We ran GGA-PBEsol on Tl₂FeGeTe₄(100) surface (I4̄2m) (slab thickness = 8.2 Å) and found that its conduction band minimum below the vacuum level is 4.55 eV.